1. orthorhombic ordered Ta0.5Nb0.5 (Cmmm), (100) surface: DFT (r2SCAN) surface formation energy 2.54 J m⁻²
2. Zn2Ga4Cr3Te12 (C2/m), (001) surface: r2SCAN+rVV10 surface formation energy 0.13 J m⁻²
3. Ti2NbAl (I4/mmm), (112) surface: DFT (r2SCAN) surface formation energy 2.01 J m⁻²
4. VTc2Ga (Fm-3m), (210) surface: r2SCAN+rVV10 surface formation energy 2.88 J m⁻²
5. LiMg2AlF8 (P-421m), (104) surface: DFT (r2SCAN) surface formation energy 0.78 J m⁻²
6. trigonal AsHf2N2 (P-3m1), (01-13) surface: DFT (r2SCAN) surface formation energy 1.00 J m⁻²
7. α′-P4Se3 (Pnma), (011) surface: r2SCAN+rVV10 surface formation energy 0.18 J m⁻²
8. tetragonal Be2CuGdHg16Se20 (P-4), (001) surface: r2SCAN+rVV10 surface formation energy 0.36 J m⁻²